When an In atom (bonded to 5 O; to 6 O without the defect; 3.04 Å from the defect) at interstitial H (charge +1; as a hydroxyl; nearest metals In at 2.5 Å, In at 2.6 Å, In at 2.7 Å, In at 2.8 Å and In at 3.0 Å) in amorphous In2O3 is calculated with r2SCAN (remark: such values missed their lab check, which had only other elements; a learned potential made the glass), the ¹¹⁵In quadrupolar coupling constant C_Q is -127 MHz and the asymmetry parameter of the nuclear quadrupole interaction is 0.81.
When an In atom (bonded to 5 O; 2.59 Å from the defect) at an O vacancy holding one H (charge -1; as H on metal; the missing O was bonded to 2 In and 1 Ga; nearest metals In at 1.6 Å, Ga at 1.8 Å, In at 2.2 Å, In at 3.5 Å and In at 3.5 Å) in amorphous In-Ga-O with In:Ga = 2:1 is calculated with HSE06 on r²SCAN geometries (remark: such values missed their lab check, which had only other elements; a learned potential made the glass; it may ionize in a larger cell; metals trap two of the electrons, and in HSE06 such forms are almost never as stable as charge +1), the ¹¹⁵In quadrupolar coupling constant C_Q is -309 MHz.
When an In atom (neighbours O at 2.04, 2.05, 2.15, 2.31 and 2.34 Å; nearest metal In at 3.32 Å; 2.58 Å from the defect) at interstitial H (charge +1; as a hydroxyl; nearest metals In at 2.6 Å, In at 2.7 Å, In at 2.8 Å, In at 2.9 Å and In at 3.0 Å) in amorphous In-Zn-O with In:Zn = 2:1 is calculated with HSE06 on r²SCAN geometries (remark: such values missed their lab check, which had only other elements; a learned potential made the glass; the sign means little, as η is near 1), the ¹¹⁵In quadrupolar coupling constant C_Q is -419 MHz and the asymmetry parameter of the nuclear quadrupole interaction is 0.99.
When an In atom (bonded to 6 O; 3.61 Å from the defect) at an O vacancy (charge +2; the missing O was bonded to 1 In, 1 Ga and 2 Zn; nearest metals Zn at 2.2 Å, Ga at 2.3 Å, Zn at 2.4 Å, In at 2.6 Å and Zn at 3.4 Å) in amorphous InGaZnO_x (In/Ga/Zn molar ratio 2/1/3) is calculated with LAK on r²SCAN geometries (remark: such values missed their lab check, which had only other elements; a learned potential made the glass), the ¹¹⁵In quadrupolar coupling constant C_Q is -243 MHz.